{"formula": "Al2In2N3P", "sg": "Cm", "case": "under uniaxial strain of +1.5% in the [001] direction, other dimensions fixed", "xc": "HSE06", "calculated band gap [eV]": 0.5}
{"formula": "Nb3VO10", "sg": "Pm", "xc": "mTASK", "calculated band gap [eV]": 2.6}
{"formula": "AlInCu2S4", "sg": "I-42m", "case": "lattice parameters set to Cu2GaAlS4 values", "xc": "GW (G0W0 from r²SCAN)", "calculated band gap [eV]": 1.6}
{"formula": "In2Sb2SeSTe4", "sg": "P2/m", "xc": "HSE06+D3(BJ)", "calculated band gap [eV]": 0.0}
{"formula": "Ti2ZrScP2", "sg": "I4mm", "xc": "HSE12s", "calculated band gap [eV]": 0.0}
{"formula": "half-Heusler PtTiGe", "case": "under uniaxial strain of +1% in the [111] direction", "xc": "AM05", "calculated band gap [eV]": 0.8}
{"formula": "PtBaF", "sg": "R-3m", "xc": "HSE06", "calculated band gap [eV]": 0.8}
{"formula": "AgSrO2", "sg": "C2/m", "case": "under uniaxial strain of +2.4% in the [001] direction, other dimensions fixed", "xc": "HSE06", "calculated band gap [eV]": 1.6}
{"formula": "Cd4MgSeTe4", "sg": "Imm2", "xc": "PBEsol", "calculated band gap [eV]": 0.8}
{"formula": "SrAsH", "sg": "P2_1/m", "case": "(010) plane strained biaxially by -1.6%", "xc": "HSE06", "calculated band gap [eV]": 1.2}
{"formula": "TeCl3", "sg": "Cm", "xc": "mTASK", "calculated band gap [eV]": 3.7}
{"formula": "Rb4SeTe", "sg": "R-3m", "xc": "DD-RSH-CAM", "calculated band gap [eV]": 3.8}
{"formula": "NaGaTe2", "sg": "P-4m2", "xc": "PBEsol", "calculated band gap [eV]": 0.3}
{"formula": "Ag3Nb4", "sg": "P6/mmm", "xc": "HSE06", "calculated band gap [eV]": 0.0}
{"formula": "Hg6MgSe5Te2", "sg": "R3m", "case": "(0001) plane strained biaxially by -1.6%", "xc": "HSE06", "calculated band gap [eV]": 0.0}
{"formula": "BiRbFr2F6", "sg": "Fm-3m", "xc": "HSE06", "calculated band gap [eV]": 5.9}
{"formula": "cubic ReO3", "case": "P = 12 GPa", "experiment": "ReO3 (Pm-3m) at ambient pressure: band gap 0 eV (metallic, no gap)", "xc": "HSE06", "calculated band gap [eV]": 0.0}
{"formula": "Zn2Ge2P3Sb", "sg": "C2", "xc": "DD-r²SCANH", "calculated band gap [eV]": 1.4}
{"formula": "Ag2CaBaTe2F2", "sg": "P4mm", "xc": "DD-RSH-CAM", "calculated band gap [eV]": 2.7}
{"formula": "InZnPd10", "sg": "C2/m", "xc": "LDA", "calculated band gap [eV]": 0.0}
{"formula": "Nb2Ca4S9", "sg": "P6_3/m", "xc": "PBEsol", "calculated band gap [eV]": 1.6}
{"formula": "Sr2MgAlIn2", "sg": "Cm", "case": "+2.25% uniaxial strain along [010]", "xc": "HSEsol+SOC", "calculated band gap [eV]": 0.0}
{"formula": "A15 Cr3Ge", "case": "(111)-plane biaxial strain: -4.5%, cell clamped out of plane", "experiment": "unstrained Cr3Ge (A15, Pm-3n): band gap 0 eV (a metal, no gap)", "xc": "v2-sregTM", "calculated band gap [eV]": 0.0}
{"formula": "PdLiKF6", "sg": "P312", "xc": "DD-RSH-CAM", "calculated band gap [eV]": 9.3}